Calculated properties

Formula  Symmetry  System  Theory  Remark  Substitutional energy [eV]
RbSb2Se4  No. 2  As_Se (site 3 of 4), 1 in every 24 substituted  rev-vdW-DF2  doubtful: this method may have relaxed the cell to another structure than the given one  1.47
WAs2  No. 12  Nb_W, 1 in every 12 substituted  hybrid DFT (HSE06)  -  -1.57